Computed values

Crystal & Symmetry & Case & Theory & Result \\
\hline
PSrZn$_2$ & I-4m2 & - & r²SCAN & density ρ 4.753 g/cm^3; mean NN distance 2.617 Å; lattice parameter a 4.245 Å; c 9.672 Å; average nearest-neighbor distance at the 2-coordinate Zn site 2.418 Å \\
Cl$_6$KLiPd & P312 & -0.8% biaxial strain in the (11-20) plane & AM05 & theoretical E$_g$ 1.49 eV \\
CdPb$_2$Se$_2$Te & P3m1 & - & r²SCAN & atomic volume 28.9 Å³/atom \\
Al$_2$RuW & Ama2 & - & GGA-PBEsol & bulk modulus B$_0$ 196 GPa \\